La2Rh3Zn (R-3m, #166), Zn-site Al (Al_Zn), 1/4 substitution; r²SCAN+SOC; electronic DOS in a window of about ±0.4 eV centered on the Fermi energy: 0.433 states/eV per atom
HfFe6Ge4Si2 (P6/mmm, #191), Fe-site Zn (Zn_Fe), 1/18 substitution; r²SCAN (remark: doubtful: this method may have relaxed the cell to another structure than the given one); electronic DOS in a window of about ±0.4 eV centered on the Fermi energy: 0.462 states/eV per atom; spin polarisation near the Fermi level: 2.59 %; total spin magnetic moment of the cell: 2.499 μB; largest atomic spin magnetic moment: 2.401 μB
TiCo2NiSi2 (Pmn21), neutral Ni-on-Ti antisite, 24-atom cell; r²SCAN; electronic DOS in a window of about ±0.4 eV centered on the Fermi energy: 0.658 states/eV per atom
BaZn3Al4 (P4/mmm, #123), Al-site Si (Si_Al), 1/16 substitution; optB88-vdW; electronic DOS in a window of about ±0.4 eV centered on the Fermi energy: 0.338 states/eV per atom
La2O (P4/mmm, #123), neutral interstitial H (H_i), 24 atoms per supercell; LDA; electronic DOS in a window of about ±0.4 eV centered on the Fermi energy: 0.800 states/eV per atom
H-phase Ti2AlN, Al-site Pt (Pt_Al), doped with 25% platinum; PBEsol; electronic DOS in a window of about ±0.4 eV centered on the Fermi energy: 0.495 states/eV per atom
FeGe2 (I4/mcm), Re substituting for Ge, 1 in 16; r²SCAN+rVV10; electronic DOS in a window of about ±0.4 eV centered on the Fermi energy: 0.431 states/eV per atom; spin polarisation near the Fermi level: -1.83 %; total spin magnetic moment of the cell: 14.63 μB; largest atomic spin magnetic moment: 2.044 μB
TiTaCoRuAl4 (Pmm2, #25); PBEsol; electronic DOS in a window of about ±0.4 eV centered on the Fermi energy: 0.661 states/eV per atom; ΔH_mix relative to TiTaCo2Al4 (P4mm) and TiTaRu2Al4 (P4mm): 2.551 meV per atom
L12 TiPd3 (Pm-3m), Cd substituting for Pd, 1 in 24; r²SCAN; electronic DOS in a window of about ±0.4 eV centered on the Fermi energy: 1.092 states/eV per atom
ordered W0.875Mo0.125 (P-4m2, #115); revTPSS; electronic DOS in a window of about ±0.4 eV centered on the Fermi energy: 0.460 states/eV per atom
Ba2PdZn3Ga4 (P-4m2, #115), neutral Zn monovacancy (V_Zn) (4-fold site), 30 atoms per supercell; r²SCAN; electronic DOS in a window of about ±0.4 eV centered on the Fermi energy: 0.478 states/eV per atom
Ba4Mg2RhCu (P-6m2), neutral Cu vacancy, 32-atom cell; vdW-DF2; electronic DOS in a window of about ±0.4 eV centered on the Fermi energy: 0.917 states/eV per atom
Ca2RuIr3Si4 (P-4m2), Y substituting for Ca, 1 in 8; r²SCAN+SOC; electronic DOS in a window of about ±0.4 eV centered on the Fermi energy: 0.432 states/eV per atom
MoPt5Cu4 (P4/mmm, #123); PBEsol; electronic DOS in a window of about ±0.4 eV centered on the Fermi energy: 0.848 states/eV per atom
CaNiRuGe2 (I-4m2, #119); HSE03; electronic DOS in a window of about ±0.4 eV centered on the Fermi energy: 0.295 states/eV per atom
Pd3AgCu2 (P-3m1, #164); r²SCAN+SOC; electronic DOS in a window of about ±0.4 eV centered on the Fermi energy: 0.485 states/eV per atom